Calculated properties

## wurtzite Al0.67Sc0.33N with Zn on 8.33% of the cation sites and Ti on 8.33% of the cation sites, stress-free, one quasi-random Al24Sc16Ti4Zn4N48 cell
HSE06 results
ε$_{11}$^S (static, ⊥ c): 10.15
static dielectric constant parallel to c at constant strain, ε$_{∥}$^S: 15.53

## wurtzite Al0.67Sc0.33N with Ca on 4.17% of the cation sites and Ti on 4.17% of the cation sites, stress-free, one quasi-random Al28Sc16Ti2Ca2N48 cell
LDA results
ε$_{11}$^S (static, ⊥ c): 10.34
static dielectric constant parallel to c at constant strain, ε$_{∥}$^S: 14.75

## wurtzite-structure AlN with 8.33% of its cation sites occupied by Y, (0001) thin film under -1% biaxial strain, one quasirandom Al$_{44}$Y$_{4}$N$_{48}$ supercell
r2SCAN results
remark: not checked against measurements
ε$_{11}$^S (static, ⊥ c): 8.33
static dielectric constant parallel to c at constant strain, ε$_{∥}$^S: 10.05

## wurtzite-structure AlN with 50% of its cation sites occupied by In, σ = 0, single SQS configuration, Al$_{24}$In$_{24}$N$_{48}$
PBEsol results
ε$_{11}$^S (static, ⊥ c): 10.54
static dielectric constant parallel to c at constant strain, ε$_{∥}$^S: 12.02

## wurtzite-type Al$_{0.75}$Sc$_{0.25}$N containing O at 6.25% of anion sites and charge-balancing cation vacancies at 2.08% of cation sites, (0001) thin film under -1% biaxial strain, one quasirandom Al$_{35}$Sc$_{12}$N$_{45}$O$_{3}$ supercell
r2SCAN+rVV10 results
remark: not checked against measurements
ε$_{11}$^S (static, ⊥ c): 8.74
static dielectric constant parallel to c at constant strain, ε$_{∥}$^S: 11.14

## wurtzite-structure GaN with 33.3% of its cation sites occupied by Lu, σ = 0, single SQS configuration, Ga$_{32}$Lu$_{16}$N$_{48}$
HSE06 results
remark: not checked against measurements
ε$_{11}$^S (static, ⊥ c): 10.16
static dielectric constant parallel to c at constant strain, ε$_{∥}$^S: 12.75

## wurtzite AlN co-doped with Sr (8.33% of cation sites) and Hf (8.33% of cation sites), σ = 0, single SQS configuration, Al$_{40}$Sr$_{4}$Hf$_{4}$N$_{48}$
r2SCAN+rVV10 results
ε$_{11}$^S (static, ⊥ c): 9.10
static dielectric constant parallel to c at constant strain, ε$_{∥}$^S: 11.47

## wurtzite-structure Al$_{0.67}$Sc$_{0.33}$N with 8.33% of its cation sites occupied by La, (0001) thin film under +3% biaxial strain, one quasirandom Al$_{28}$Sc$_{16}$La$_{4}$N$_{48}$ supercell
r2SCAN+rVV10 results
remark: not checked against measurements
ε$_{11}$^S (static, ⊥ c): 11.69
static dielectric constant parallel to c at constant strain, ε$_{∥}$^S: 17.97